Simulation summary

LDA on rescaled PBEsol geometries predicts that a (1 3 2)-oriented surface of Co (Fm-3m) (stepped surface with (111) terraces, unreconstructed) (remark: not checked against measurements) has an electron work function of 4.8 eV. Experimentally, Co (fcc, Fm-3m) has a work function of 5 eV.